Simulation summary

Formula  System  Functional  Remark  Result
bilayer of a-Hf0.5Zr0.5O2 on top of a-SiO2  Zr atom (bonded to 6 O at 2.05 to 2.38 Å; 2.1 Å from the defect's centre; 4.9 Å into the amorphous Hf0.5Zr0.5O2 from the other interface) at an O vacancy (charge -2; 5.6 Å into the amorphous Hf0.5Zr0.5O2 from the interface) in a stack  PBEsol ΔSCF on HSE06 geometries  atoms' shifts narrowly missed their lab check; one small model of the interface; includes a wider rearrangement of the stack  XPS binding-energy shift of Zr 3d from the same atom's defect-free value -1.68 eV; Zr 3d chemical shift due to initial-state effects, relative to the same atom in the defect-free system -0.91 eV; final-state (screening) contribution to the Zr 3d binding energy shift relative to the same atom in the defect-free structure -0.77 eV
W(001)/Hf0.5Zr0.5O2 (orthorhombic)/W(001) + 6.0 O/nm²  Zr atom (bonded to 6 O at 2.07 to 2.25 Å and 1 F at 2.13 Å; bonded to the added F; 2.8 Å into the orthorhombic Hf0.5Zr0.5O2 from the electrode's outer plane that the polarization points towards) at F on O's site (2.4 Å into the orthorhombic Hf0.5Zr0.5O2 from the electrode's outer plane that the polarization points towards) in a stack  r2SCAN ΔSCF  atoms' shifts narrowly missed their lab check; one small model of the interface; the stack has a lower, rebuilt form; without the defect, a final state screened by an electron from the metal, up to 1 eV under the poorly screened one; a final state screened by an electron from the metal, up to 1 eV under the poorly screened one  XPS binding-energy shift of Zr 3d from the same atom's defect-free value 0.14 eV
amorphous ZrO2 on amorphous Al2O3  Zr atom (bonded to 7 O at 2.12 to 2.36 Å; 1.9 Å from the defect's centre; 2.6 Å into the amorphous ZrO2 from the interface) at an O vacancy (charge 0; 4.2 Å into the amorphous ZrO2 from the interface) in a stack  r2SCAN ΔSCF on HSE06 geometries  atoms' shifts narrowly missed their lab check; one small model of the interface; includes a wider rearrangement of the stack  Zr 3d core-level shift with respect to the mean binding energy in the interior of a-ZrO2 without the defect -1.09 eV